DFT results

1. TiNi₃Zn₂ in No. 164: WC density of electronic states g(E) within roughly 0.4 eV on either side of the Fermi level 0.695 states/eV per atom
2. RbPbTlBr₆ in No. 149: DFT (r2SCAN) lattice parameter a 7.580 Å, unit cell dimension c 7.309 Å, mass density 4.459 g/cc, mean nearest-neighbour distance 2.884 Å, smallest interatomic separation 2.781 Å
3. TiV₂Mo in No. 216: PET-OMat-S (machine-learned potential) V/N 15 Å^3/atom
4. V₃Mo in No. 225: r²SCAN+SOC computed bandgap energy 0.0 eV
5. NiAs-type NbS(11-20) slab in No. 194, 8.1 Å thick: hybrid DFT (HSE06) density of electronic states g(E) within roughly 0.2 eV on either side of the Fermi level 0.609 states/eV per atom
6. Pt4In in C2/c, Zn substituting for In, 1 in 6: BEEF-vdW density of electronic states g(E) within roughly 0.4 eV on either side of the Fermi level 0.698 states/eV per atom
7. NbRu2NiAl2 in Amm2, (010) surface, 4.2 Å film: r²SCAN+rVV10 surface energy γ 2.5 J/m²
8. LaAuO in No. 129: r²SCAN+D3(BJ)-ATM formation energy from the elements -2.4 eV per atom
9. CsMnCrF₆ in No. 149, neutral Mn self-interstitial, 27-atom simulation cell, with respect to the elemental phases: DFT-PBEsol defect formation enthalpy ΔHf 3.2 eV
10. AuAg₄In(100) slab in No. 65, 8.2 Å thick: r²SCAN+SOC E_vac − EF 4.4 eV
11. ordered InP₀.₅Sb₀.₅ in No. 6, Al-for-In substitution (site 4 of 6), substituted fraction x = 1/12: DFT (r2SCAN) lattice parameter a 6.175 Å, unit-cell parameter b 4.382 Å, unit cell dimension c 13.13 Å, average bond length at the dopant site (4 nearest neighbors) 2.533 Å, relative change in mean atomic volume -1.761 %
12. AgIn in P6/mmm, (10-10) surface, 13.1 Å film: DFT-PBEsol E_vac − EF 4.2 eV
13. CaMgIn(100) slab in No. 129, 13.4 Å thick: hybrid DFT (HSE06) computed bandgap energy 0.0 eV
14. Mg₂Ru₂P(100) slab in No. 127, 9.0 Å thick: r²SCAN+SOC surface energy γ 1.9 J/m²
15. Ti3VPd8 in C2/m: optPBE-vdW magnetic moment per atom 0.1 μB per atom
16. WSe₆ICl₆ in No. 2, P-for-Se substitution (site 3 of 3), substituted fraction x = 1/12: rVV10 density of electronic states g(E) within roughly 0.4 eV on either side of the Fermi level 0.543 states/eV per atom
17. ordered Cd₀.₅Hg₀.₅S₀.₂₅Te₀.₇₅ in No. 8: WC (remark: doubtful: it includes the strain energy of another functional's geometry) formation energy from the elements -0.3 eV per atom
18. HfZrAsP in P-6m2, Se substituting for P, 1 in 8: rVV10 density of electronic states g(E) within roughly 0.4 eV on either side of the Fermi level 0.299 states/eV per atom
19. HfN in No. 194: DFT (r2SCAN) lattice parameter a 3.171 Å, unit cell dimension c 10.69 Å
20. Ba2LiAgHfS5 in P-1: PET-OMat-S+D3(BJ) (machine-learned potential) Voigt–Reuss–Hill shear modulus 20.76 GPa, Hill Young's modulus EH 54.37 GPa, maximum phonon frequency at Γ (simulation cell) 445.5 cm-1, polycrystalline Poisson's ratio ν (Hill average) 0.310, speed of sound (longitudinal, polycrystalline) 3.807 km s⁻¹, transverse elastic wave velocity in the polycrystal 1.999 km s⁻¹
21. Rh₂Pt in No. 62, neutral Pt monovacancy, 24-atom host supercell: HSE03 density of electronic states g(E) within roughly 0.4 eV on either side of the Fermi level 1.170 states/eV per atom
22. Ga₄NAsPSb in No. 5: HSEsol computed bandgap energy 1.3 eV
23. USb₂ in No. 129, P-for-Sb substitution (5-fold site), substituted fraction x = 1/16: DFT (r2SCAN) (remark: doubtful: it includes the strain energy of another functional's geometry) energy of substitution -1.6 eV
24. Sc₂SnS₄ in No. 123, N-for-S substitution (next to 4 Sc and 2 Sn), 25% N doping: DFT (r2SCAN) density of electronic states g(E) within roughly 0.4 eV on either side of the Fermi level 0.112 states/eV per atom
25. ordered CdSe₀.₄Te₀.₆(100) slab in No. 44, 9.0 Å thick: hybrid DFT (HSE06) computed smallest direct gap 2.175 eV
26. Ti₂ZnAl₃ in No. 65: PBEsol+DMFT largest long-lived d-shell local moment in the paramagnetic state 0.162 Bohr magnetons, largest instantaneous d-shell magnetic moment 1.661 Bohr magnetons, mass enhancement m*/m 1.165
27. SiO₂, (10-11) slab, thickness ~14 Å, S replacing the outermost O atoms: N12 computed smallest direct gap 1.305 eV
28. Mg₅Zn₄Al₄ in No. 87: PET-OMAD-S (machine-learned potential) formation energy from the elements 0.0 eV per atom
29. Ti3SiC in Cmcm, Mn substituting for Ti (14-fold site), 1 in 18: N12 density of electronic states g(E) within roughly 0.4 eV on either side of the Fermi level 0.668 states/eV per atom, spin polarisation near the Fermi level 2.80 %, total spin moment per cell 1.184 Bohr magnetons, maximum local spin moment 1.475 Bohr magnetons
30. BaMg₂AgSi(100) slab in No. 107, 9.1 Å thick: DFT (LDA) (remark: doubtful: it includes the strain energy of another functional's geometry) surface energy γ 0.9 J/m²
31. Sc₂Ga₂GeO₈ in No. 12, neutral O monovacancy (next to 2 Ga and 1 Ge), 26-atom simulation cell, with respect to the elemental phases: DFT (r2SCAN) defect formation enthalpy ΔHf 5.6 eV
32. Y3Sc3In2N8 in R-3m, C substituting for N (site 3 of 4), 1 in 24: sX-LDA (remark: doubtful) computed widest gap in the density of states around EF 0.534 eV